AlPO4 in I-4 by r2SCAN (remark: signs depend on the cell's orientation) -> r41 Pockels coefficient -0.50 pm/V, r63 Pockels coefficient -0.41 pm/V, r13 Pockels coefficient -0.24 pm/V, r51 Pockels coefficient -0.05 pm/V
wurtzite-stannite Cu2MgSiS4 by r2SCAN (remark: signs depend on the cell's orientation) -> r42 Pockels coefficient 0.12 pm/V, r51 Pockels coefficient -0.01 pm/V